DFT results

crystal	space group	system	functional	result
O4SiSn	Pmmm, No. 47	at 20 GPa	DFT-PBEsol	mean atomic volume 9 Å3/atom
Ge2Hf2NiPt	P-4m2, No. 115	+2% biaxial strain in the (001) plane	GW (G₀W₀@PBE)	theoretical VBM–CBM gap 0.8 eV